Computed values

Formula	Case	Method	Remark	Thermodynamic charge-state transition energy (+2/+1) measured from the valence band top of amorphous InGaZnO4 [eV]
interstitial In near the amorphous-SiO2-on-amorphous-InGaZnO4 interface (model 2)	3.7 Å from interface 2 in a-SiO2, bonded to 4 O for q = +3 and to 1 O for q = +1	HISS	one site in one model; a metastable level in HSE06; includes a wider rearrangement of the stack; not converged with the cell's size; the same calculation in HSE06 missed its lab check	2.74